First-principles data

Q: What does HSE12s give for Te2As2S (R-3m) (remark: doubtful)?
A: The directional harmonic mean hole mass ⟨1/m_h*⟩⁻¹ is 0.294 m0.

Q: What does r²SCAN give for a (001)-oriented surface of Ca2GaPd6 (C2/m) (5.9 Å thick layer)?
A: The surface energy is 1.0 J/m2.

Task: estimate the r²SCAN result for the (001) surface of Sc5Co2 (C2/c) (6.3 Å film).
Answer: workfunction 3.3 eV

Q: What does LDA give for K2MnI3Cl3 (Fmm2) (remark: doubtful: it includes the strain energy of another functional's geometry)?
A: The mixing energy relative to K2MnCl6 and K2MnI6 in the Fm-3m structure is 20.21 meV atom⁻¹.

Q: What does r²SCAN give for Ni3Si2Y (P63/mmc)?
A: The cell length a is 3.903 Å and the c is 12.91 Å.

Q: What does HSE03 give for CoFe4Mn2Ni2Pd3 (Pmm2)?
A: The electronic density of states near the Fermi level (within about 0.4 eV) is 0.341 states/eV per atom, the spin polarization around the Fermi energy is -41.15 % and the highest spin magnetic moment among all atomic sites is 4.072 Bohr magnetons.

Task: estimate the HSE result for a (001) film of Ba3Au2Ge4 (about 9 Å thick (on the ordered crystal's own axes)).
Answer: calculated E_gap 0.0 eV

Q: What does r²SCAN give for a (100)-oriented surface of BClN2Zr (I-4m2) (3.9 Å thick layer)?
A: The mean nearest-neighbor separation is 1.646 Å and the shortest interatomic distance d_min is 1.307 Å.